Simulation summary

Q: What does DFT-HSE06 give for a (100)-oriented surface of orthorhombic antiperovskite Ca3AsN (Ca termination above CaAsN, from the bulk band edges)?
A: The ionization energy is 2.1 eV.

Q: What does DFT-HSE06 give for Li on Ga's site next to N on O's site in beta-Ga2O3 [C2/m] (remark: Li_Ga–N_O(+5) has rearranged away from the named sites; the host may rearrange around Li_Ga–N_O(+5); Li_Ga–N_O(+5) may not be converged; shallow levels aren't counted)?
A: The highest stable charge is 5 e.

Q: What does r²SCAN with HSE06 band edges give for nitrogen-site phosphorus (PN) in 4H-aluminum nitride (2a position (0, 0, 0.31), optimal growth conditions for forming this defect)?
A: The formation energy with Fermi level at valence band top (charge +4) is 1.14 eV, the formation energy with Fermi level at valence band top (charge +3) is 0.89 eV, the formation energy with Fermi level at valence band top (charge +2) is 1.02 eV, the formation energy with Fermi level at valence band top (charge +1) is 1.53 eV, the formation energy with Fermi level at valence band top (charge 0) is 2.71 eV and the formation energy with Fermi level at valence band top (charge -1) is 8.39 eV.

Task: estimate the DFT-r2SCAN result for a (010)-oriented surface of PdY2Si2 [C2/m] (PdY2Si2 termination above PdY2Si2).
Answer: tensile surface stress averaged over directions 1.1 N/m

Task: estimate the DFT-r2SCAN result for a (110)-oriented surface of NaYO2 (sodium yttrium oxide) [C2/c] (Na termination above O).
Answer: surface energy 1.1 J/m2

Q: What does r²SCAN+U give for a (010)-oriented surface of Tutton salt K2Ni(SO4)2·6H2O (O termination above H)?
A: The filled surface states above valence top is 0.25 eV, the empty surface states below conduction bottom is 0.19 eV and the tensile surface stress averaged over directions is 0.1 N/m.

Q: What does r²SCAN+rVV10 give for a chemically disordered alloy of (VxMn1−x)2O5 (x = 0.9375) [Pmmn]?
A: The mixing energy is 2.4 meV/atom, the interaction parameter is 0.141 eV per shared site, the net spin moment is 0.04 μB/atom, the density is 3.51 g/cm³ and the volume above Vegard's law is 0.0 %.

Task: estimate the r²SCAN+rVV10 with HSE06 band edges result for calcium-site lithium (LiCa) in CuYCaTeSe2 [Cmcm] (under the most favorable growth conditions for the defect).
Answer: formation energy with Fermi level in mid gap 0.11 eV

Task: estimate the DFT-r2SCAN result for a neutral oxygen vacancy defect (VO) in CaHfO3 (calcium hafnate) [R-3] (at the O-rich extreme).
Answer: unrelaxed formation energy 7.11 eV and change of net moment 0.0 μB

Task: estimate the DFT-HSE06 result for interstitial Ba in Ba4Sn3O10 [I4/mmm] (remark: further charges may be stable).
Answer: transition level above valence band (+2/+1) 3.06 eV, transition level below conduction band (+2/+1) 0.06 eV, transition level above valence band (+1/0) 3.11 eV and transition level below conduction band (+1/0) 0.01 eV

Q: What does r²SCAN with HSE06 band edges give for Zr on Y's site in Y3ScO6 [Cmc21] (site 8b at 0.2 0.39 0.05, in the growth that favours it most)?
A: The formation energy with Fermi level at valence band top (charge +1) is -3.97 eV, the formation energy with Fermi level at valence band top (charge 0) is 0.53 eV and the formation energy with Fermi level at valence band top (charge -1) is 5.81 eV.

Task: estimate the DFT-r2SCAN result for the (0001) surface of LaNiSb [P63/mmc] (ending in half a plane of La over NiSb).
Answer: surface energy 1.2 J/m2

Q: What does DFT-r2SCAN give for a (210)-oriented surface of cubic perovskite barium stannate (a half layer of BaO termination above SnO2)?
A: The filled surface states above valence top is 0.14 eV and the tensile surface stress averaged over directions is 0.3 N/m.

Q: What does DFT-HSE06 give for Ni on Al's site in PKU-5 (Al4B6O15) (site 3a at 0 0 0)?
A: The transition level above valence band (+1/0) is 0.76 eV, the transition level below conduction band (+1/0) is 7.00 eV, the transition level above valence band (0/-1) is 1.93 eV, the transition level below conduction band (0/-1) is 5.84 eV, the transition level above valence band (-1/-2) is 7.27 eV and the transition level below conduction band (-1/-2) is 0.49 eV.

Q: What does DFT-HSE06 give for a (010)-oriented surface of PdBaS2 [Cmcm] (Ba termination above 2 S, from the bulk band edges)?
A: The electron affinity is 2.9 eV.

Q: What does r²SCAN with HSE06 band edges give for oxygen-site nitrogen (NO) in H-type lanthanum disilicate (most favourable growth environment for this defect, position 2i, (x, y, z) = (0.3, 0.9, 0.98))?
A: The formation energy with Fermi level at valence band top (charge +3) is -2.68 eV, the formation energy with Fermi level at valence band top (charge +2) is -1.49 eV, the formation energy with Fermi level at valence band top (charge 0) is 1.99 eV and the formation energy with Fermi level at valence band top (charge -1) is 4.18 eV.